Simulation summary

rhombohedral titanium tungsten boride Ti$_{2}$WB$_{6}$ (space group R$\bar{3}$m)
functional: DFT-PBEsol
lowest optical phonon at the zone centre (negative if imaginary): 216.3 cm⁻¹

CrVO4-type GaPO4 (space group Cmcm)
functional: PET-OMAD-S (machine-learned potential)
bulk modulus: 109 GPa

rhombohedral BiSbAs$_{2}$ (space group R3m), -1% strain applied along the [1$\bar{1}$00] axis
functional: rVV10
lowest optical phonon at the zone centre (negative if imaginary): 37.27 cm⁻¹

MoP (space group P-6m2), +2% biaxial strain in the (11-20) plane, other dimensions held
functional: r2SCAN+rVV10
density of states within about 0.2 eV of the Fermi level: 0.388 states/eV per atom
mean Fermi velocity: 6.200 10⁵ m/s
Drude plasma energy (mean over directions): 5.345 eV
resistivity times mean free path, ρλ (mean over directions): 11.77 10⁻¹⁶ Ω m²
energy relative to the unstrained cell: 20.50 meV/atom
mean in-plane stress, positive in tension: 10.92 GPa